Task: estimate the DFT-HSE06 result for the manganese–cadmium complex (MnGa–CdGa) in wurtzite GaN (charge +1, spin 1, about Cs symmetry, nucleus: Ga with 4 N at 1.92 to 2.02 Å, 3.19 Å from the atom with the most spin, mean of 2 alike) (remark: the isotropic part lacks core polarization).
Answer: ⁶⁹Ga isotropic hyperfine coupling 27.7 MHz and anisotropic part (A∥ − a$_{iso}$)/2 of the ⁶⁹Ga hyperfine interaction 1.91 MHz

Q: What does DD-PBE0 on HSE06 geometries give for a platinum atom occupying a gallium lattice site (PtGa) in zinc-blende GaP (F$\bar{4}$3m, cubic) (charge +1, spin 1, about Cs symmetry, nucleus: Ga with 4 P at 2.35 to 2.38 Å, 3.9 Å from the atom with the most spin) (remark: the ground state is unsure; the isotropic part lacks core polarization)?
A: The ⁶⁹Ga isotropic hyperfine coupling is 33.9 MHz and the anisotropic part (A∥ − a$_{iso}$)/2 of the ⁶⁹Ga hyperfine interaction is 3.81 MHz.